Calculated properties

VReN3 in Cmcm was studied in r2SCAN meta-GGA, where its ΔEf equals -0.45 eV atom⁻¹.